Simulation summary

| compound | space group | case | functional | remark | result |
|---|---|---|---|---|---|
| HfTaGaC | P-3m1 | - | PET-OMAD-S (machine-learned potential) | - | incompressibility 157 GPa |
| H$_{2}$Ba$_{2}$SOI$_{2}$ | Cm | with the lattice vectors of H$_{2}$Pb$_{2}$SOI$_{2}$ | rVV10 | - | frequency of the lowest Γ-point optical mode (negative values denote imaginary frequencies) -184.6 cm⁻¹ |
| ordered Sn$_{0.75}$Si$_{0.25}$O$_{2}$ | R$\bar{3}$ | - | DFT (PBEsol) | without LO-TO splitting | highest phonon wavenumber at q = 0 (without LO–TO splitting) 707 cm⁻¹ |
| Cu$_{2}$ZnHfS$_{4}$ | I$\bar{4}$2m | (001)-plane biaxial strain: -0.8% | DFT-LDA | - | computed energy gap 1.2 eV |
| ordered Al$_{0.75}$Ga$_{0.25}$P$_{0.25}$As$_{0.25}$Sb$_{0.5}$ | Amm2 | - | r2SCAN-L | - | volume per atom 25 A^3/atom |
| lithium metagermanate | Cmc2$_{1}$ | - | WC | doubtful: it includes the strain energy of another functional's geometry | enthalpy of formation -2.0 eV/atom |
| Ti$_{3}$TaZn$_{2}$ | P$\bar{3}$m1 | - | hybrid DFT (HSE06) | - | frequency of the lowest Γ-point optical mode (negative values denote imaginary frequencies) -50.63 cm⁻¹ |
| LaRu2Si2N | I4/mmm | +3% uniaxial strain along [110] | DFT (r2SCAN) | - | frequency of the lowest Γ-point optical mode (negative values denote imaginary frequencies) 19.98 cm⁻¹ |
| MgCd$_{2}$Zn$_{3}$S$_{6}$ | Cm | - | MACE-MPA-0+D3(BJ) (machine-learned potential) | without LO-TO splitting | highest phonon wavenumber at q = 0 (without LO–TO splitting) 368 cm⁻¹ |
| ordered Mg$_{0.6}$Zn$_{0.4}$Se | C2/m | - | MS0 | - | enthalpy of formation -0.9 eV/atom |
| HfRu$_{2}$Ge | P4/mmm | - | PET-OMAD-S (machine-learned potential) | without LO-TO splitting | highest phonon wavenumber at q = 0 (without LO–TO splitting) 239 cm⁻¹ |
| FeCo$_{2}$Ga$_{4}$ | I4/mmm | - | SevenNet-l3i5 (machine-learned potential) | - | volume per atom 13 A^3/atom |